DFT results

At the r2SCAN+rVV10 level, a freestanding (211)-oriented antipolar Pbca HfO2 thin film with a thickness of 5 cation layers (orientation referred to a 10.0 Å × 5.2 Å × 5.0 Å cell, in-plane strain εxx = εyy = -3%, uncovered faces) (remark: not checked against measurements) shows an interlayer spacing between cation layers 1 and 2 (numbered from the surface, averaged over both faces) of 3.024 Å and an interlayer spacing between cation layers 2 and 3 (numbered from the surface, averaged over both faces) of 3.012 Å.
According to r2SCAN+rVV10, a freestanding ZrO2 membrane with (112) faces and 7 cation layers, derived from the tetragonal P42/nmc polymorph (hkl relative to a 3.6 Å × 3.6 Å × 5.2 Å cell, unpassivated) (remark: not checked against measurements) has an interlayer spacing between cation layers 1 and 2 (numbered from the surface, averaged over both faces) of 1.519 Å, an interlayer spacing between cation layers 2 and 3 (numbered from the surface, averaged over both faces) of 1.978 Å and an interlayer spacing between cation layers 3 and 4 (numbered from the surface, averaged over both faces) of 1.791 Å.
At the r2SCAN+rVV10 level, an unsupported 5-cation-layer Hf0.5Zr0.5O2 (001) slab cleaved from the monoclinic P21/c phase (alternating Hf and Zr planes, bare surfaces) (remark: not checked against measurements) shows a separation of cation layers 1 and 2 (layer 1 at the face with the higher vacuum level) of 2.647 Å, a separation of cation layers 2 and 3 (layer 1 at the face with the higher vacuum level) of 2.642 Å, a separation of cation layers 3 and 4 (layer 1 at the face with the higher vacuum level) of 2.640 Å and a separation of cation layers 4 and 5 (layer 1 at the face with the higher vacuum level) of 2.644 Å.